formula & symmetry & theory & net magnetic moment μ [μ_B/atom] \\
\hline
Co3Ir & I4/mmm & r²SCAN & 1.7 \\